Task: estimate the r2SCAN+rVV10 result for trigonal HgScTc2O8 in P-3m1.
Answer: NN Tc–O separation 1.69 Å, NN Sc–O separation 2.08 Å and NN Hg–O separation 3.10 Å

Task: estimate the r2SCAN result for orthorhombic Mn6Si5 in Ibam.
Answer: stiffness coefficient c11 298 GPa, stiffness coefficient c12 130 GPa, stiffness coefficient c13 59.9 GPa, stiffness coefficient c22 299 GPa, stiffness coefficient c23 55.1 GPa and stiffness coefficient c33 327 GPa

Task: estimate the r2SCAN+rVV10 result for Y4Bi2AsP in P2/m.
Answer: bulk modulus 73 GPa

Q: What does r2SCAN+U give for monoclinic Na2Ni(CO3)(SO4) in P21/m?
A: The O 2p orbital occupancy per atom is 4.9 and the VBM-referenced center of mass of the occupied O 2p partial DOS is -3.86 eV.

Task: estimate the r2SCAN result for rhombohedral ZnAlPS in R3m.
Answer: bulk-to-shear modulus ratio 1.89, longitudinal wave velocity 6.63 km/s, transverse elastic wave velocity vt 3.70 km/s, average sound velocity 4.12 km/s, TD 451 K and glass limit of κ_lat 1.1 W/m·K

Task: estimate the HSE06 result for tetragonal LaPd2SiP in I4mm.
Answer: calculated Eg 0.00 eV

Q: What does r2SCAN shifted to the HSE06 gap give for tetragonal InBO2 in P41?
A: The RI (long-wavelength limit) is 2.27, the optical permittivity ε_opt is 5.16, the 589 nm refractive index is 2.64, the static electronic birefringence is 0.290, the birefringence at 589 nm is 0.617 and the direct optical absorption onset E_onset at 1 μm⁻¹ is 2.14 eV.

Q: What does r2SCAN give for trigonal CdAs2O6 in P-31m?
A: The O 2p orbital occupancy per atom is 5.0 and the VBM-referenced center of mass of the occupied O 2p partial DOS is -2.46 eV.